DFT results

At the DFT (r2SCAN) level, Si<sub>3</sub>C<sub>2</sub>Ge (space group C222) shows an average volume per atom of 13.3 Å³/atom. At the DFT (LDA) level, In<sub>2</sub>AlAs<sub>3</sub> (space group Imm2) shows an average volume per atom of 25.5 Å³/atom. At the DFT (r2SCAN) level, Fe<sub>3</sub>InCd<sub>2</sub> (space group P4/mmm) shows an average volume per atom of 16.3 Å³/atom. According to DFT-PBEsol, Pt<sub>5</sub>LiAg<sub>2</sub> (space group I4/mmm) (+3% biaxial strain in the (001) plane) has an average volume per atom of 15.2 Å³/atom. According to DFT (r2SCAN), VBiO<sub>3</sub> (space group Pm-3m) (remark: not the ground state) has an average volume per atom of 11.7 Å³/atom. At the DFT (r2SCAN) level, RbInAsH (space group P6<sub>3</sub>mc) shows an average volume per atom of 26.5 Å³/atom. According to rMS-RPBEl, Mg<sub>3</sub>Rh<sub>4</sub>Ga (space group P4/mmm) has an average volume per atom of 14.6 Å³/atom. According to PET-OMat-S+D3(BJ) (machine-learned potential), Hf4Pd4TlInSb2 (space group I-4) has an average volume per atom of 20.9 Å³/atom.